- a-InGaZnO (In:Ga:Zn = 1:1:4), Zn atom (bonded to 5 O; to 4 O without the defect; 2.73 Å from the defect) at interstitial H (charge -1; as a hydroxyl; nearest metals Zn at 2.5 Å, Zn at 2.5 Å, In at 2.7 Å, Zn at 2.7 Å and Zn at 2.8 Å): r2SCAN (remark: not checked against measurements; a learned potential made the glass; metals trap two of the electrons, and in HSE06 such forms are almost never as stable as charge +1; includes a lasting rearrangement of the glass; without the cell's charged background, about 0.2 eV higher per unit of positive charge; with the core hole its sign may differ) initial-state Zn 1s binding-energy shift (relative to its element's mean in the defect-free film) -0.51 eV, initial-state Zn 1s binding-energy shift (relative to the same atom without the defect) -0.80 eV